Task: estimate the PBEsol on HSE06 geometries result for a complex of a germanium atom occupying a silicon lattice site and a vacant oxygen site in alpha-quartz SiO<sub>2</sub> (charge -1, spin 1/2, about C1 symmetry, nucleus: Si with 4 O at 1.57 to 1.63 Å, 3.27 Å from the atom with the most spin) (remark: a lower, rearranged state exists; the isotropic part lacks core polarization).
Answer: isotropic hyperfine interaction with the ²⁹Si nucleus -37.9 MHz and ²⁹Si dipolar hyperfine coupling T (A∥ = a<sub>iso</sub> + 2T) -2.57 MHz

Task: estimate the HSE06 result for a complex of a boron atom occupying a carbon lattice site and an oxygen atom occupying a carbon lattice site in 4H-SiC (P6<sub>3</sub>mc, hexagonal) (4H polytype, charge 0, spin 1/2, on the hexagonal site of C and the quasi-cubic site of C, about Cs symmetry, nucleus: Si with 4 C at 1.86 to 1.90 Å, 3.09 Å from the atom with the most spin, mean of 2 alike) (remark: the isotropic part lacks core polarization).
Answer: isotropic hyperfine interaction with the ²⁹Si nucleus -27.6 MHz and ²⁹Si dipolar hyperfine coupling T (A∥ = a<sub>iso</sub> + 2T) -1.13 MHz

Q: What does r²SCAN on HSE06 geometries give for cobalt at a substitutional site in diamond cubic Si (Fd-3m, cubic) (charge -2, spin 3/2, about Td symmetry, nucleus: Si with 4 Si at 2.35 to 2.36 Å, 3.84 Å from the atom with the most spin, mean of 12 alike) (remark: sensitive to the k-mesh; rough, as it's sensitive to the k-mesh; the isotropic part lacks core polarization)?
A: The isotropic hyperfine interaction with the ²⁹Si nucleus is -5.49 MHz and the ²⁹Si dipolar hyperfine coupling T (A∥ = a<sub>iso</sub> + 2T) is -0.76 MHz.

Task: estimate the PBEsol on HSE06 geometries result for a complex of a magnesium atom occupying a silicon lattice site and a vacant nitrogen site in beta-Si<sub>3</sub>N<sub>4</sub> (charge 0, spin 1/2, on the N site with 3 Si at a mean 1.73 Å, about Cs symmetry, nucleus: Si with 3 N at 1.69 Å, with the most spin) (remark: this charge is never the stable one; the isotropic part lacks core polarization).
Answer: isotropic hyperfine interaction with the ²⁹Si nucleus -155 MHz and ²⁹Si dipolar hyperfine coupling T (A∥ = a<sub>iso</sub> + 2T) -18.9 MHz